r2SCAN+DMFT at 600 K with a fixed double counting run on Ba1 Bi2 Ti2 (I4/mmm), double counting: fixed, bands: r2scan, kelvin: 600 finished: proportion of states on the magnetic ions at the poorer edge of the DMFT band gap, defined as 0 if the gap is absent or set by a broad band = 0.00 %
r²SCAN run on O3 Sb1 Y1 (Pnma) finished: K0 = 111 GPa
r²SCAN run on Mg3GaN3 (C2/m) finished: magnetic moment = 0.00 μ_B/atom
r2SCAN+rVV10 run on Cu2 Pd1 Sb2 (C2/m) finished: magnetic moment = 0.00 μ_B/atom